r²SCAN with HSE06 band edges predicts that the point defect V_In in GeInO3 [No. 162] (at the allowed chemical potentials that minimize its formation energy) (remark: further charges may be stable) has a formation energy for E_F in the middle of the band gap of 7.18 eV. r²SCAN with HSE06 band edges gives the point defect H_i in M'-lutetium orthotantalate (at the allowed chemical potentials that minimize its formation energy) a formation energy for E_F in the middle of the band gap of 0.92 eV. r²SCAN with HSE06 band edges gives the point defect Nd_Sr in F6NiSr [No. 166] (at the allowed chemical potentials that minimize its formation energy) (remark: further charges may be stable) a formation energy for E_F in the middle of the band gap of -0.05 eV. r²SCAN with HSE06 band edges predicts that the point defect Li_Mg in ordered MgSn0.5Ge0.5P2 [No. 82] (2c site (0, 0.5, 0.25), most favorable growth conditions for this defect) has a formation energy for E_F in the middle of the band gap of 0.72 eV. r²SCAN with HSE06 band edges gives the point defect V_S in BaGe4Rh2S6 [No. 61] (8c site (0.0, 0.55, 0.0), most favorable growth conditions for this defect) a formation energy for E_F in the middle of the band gap of 1.31 eV. r²SCAN with HSE06 band edges gives the point defect V_Zn in Ca5O6Zn [No. 12] (at the allowed chemical potentials that minimize its formation energy) a formation energy for E_F in the middle of the band gap of 0.11 eV. r²SCAN+rVV10 with HSE06 band edges gives the point defect Li_Cd in AgAlCd2Te4 [No. 121] (at the allowed chemical potentials that minimize its formation energy) a formation energy for E_F in the middle of the band gap of 0.01 eV. r²SCAN with HSE06 band edges predicts that the point defect S_i in cubic indium zinc sulfide [No. 227] (at the allowed chemical potentials that minimize its formation energy) (remark: further charges may be stable) has a formation energy for E_F in the middle of the band gap of 1.90 eV. r²SCAN+rVV10 with HSE06 band edges predicts that the point defect In_Sn in S3SnZr [No. 62] (at the allowed chemical potentials that minimize its formation energy) has a formation energy for E_F in the middle of the band gap of 0.85 eV. r²SCAN with HSE06 band edges gives the point defect N_Ge in ordered Ge0.125Si0.875 [No. 215] (at the allowed chemical potentials that minimize its formation energy) a formation energy for E_F in the middle of the band gap of 3.69 eV. r²SCAN+rVV10 with HSE06 band edges gives the point defect C_Sb in orthorhombic antimony(III) selenide (4c site (0.36, 0.25, 0.96), most favorable growth conditions for this defect) a formation energy for E_F in the middle of the band gap of 2.97 eV. r²SCAN+rVV10 with HSE06 band edges predicts that the point defect Se_Cl in AcCl3 (actinium(III) chloride) [No. 176] (at the allowed chemical potentials that minimize its formation energy) (remark: further charges may be stable) has a formation energy for E_F in the middle of the band gap of 1.00 eV. r²SCAN with HSE06 band edges gives the point defect F_O in GaVO4 (gallium orthovanadate) [No. 12] (4i site at (0.37, 0, 0.3), under the growth conditions most favorable for the defect) (remark: further charges may be stable) a formation energy for E_F in the middle of the band gap of -0.47 eV. r²SCAN+rVV10 with HSE06 band edges predicts that the point defect In_Al in ordered In0.75Al0.25Sb [No. 121] (at the allowed chemical potentials that minimize its formation energy) has a formation energy for E_F in the middle of the band gap of 0.01 eV. r²SCAN with HSE06 band edges predicts that the point defect S_O in AgAuO2 [No. 14] (in equilibrium with the host's decomposition products) has a formation energy for E_F in the middle of the band gap of 5.55 eV. r²SCAN with HSE06 band edges gives the point defect N_O in pyrochlore scandium pyrosilicate (lattice site 8a (0.12 0.12 0.12), growth environment most favourable for its incorporation) a formation energy for E_F in the middle of the band gap of 1.44 eV.